DFT results

C on O's site with added H near the interface of amorphous Al2O3 on amorphous In3GaZn2O8, 2.3 Å into the amorphous In3GaZn2O8 from interface 1 by DFT-r2SCAN (remark: one site in one model; one charge is only metastable; the glass itself may hold the carrier; the passivant doesn't stay bonded at the defect; includes a wider rearrangement of the stack; an unsure charge correction; its depth differs with its charge; the same calculation in HSE06 missed its lab check) => ε(+7/+5) − E_VBM, a-In₃GaZn₂O₈ 1.43 eV
In_Hf defect near the interface between amorphous HfO₂ and the amorphous In₃GaZn₂O₈ beneath it, layer: amorphous In₃GaZn₂O₈, distance from interface 1: 0.0 Å, bonded atoms: 6 O by HISS (remark: one site in one model; a metastable level in HSE06; involves a charge at which the stack's own anions bond to each other; the same calculation in HSE06 missed its lab check) => ε(+1/0) − E_VBM, a-In₃GaZn₂O₈ 2.12 eV